Simulation summary

SrCa2Pd9 [R-3m] by PBEsol → E_f -0.53 eV per atom
C4H12AgN2O6 [C2/c] by HSE06+D3(BJ) → E_f -0.59 eV per atom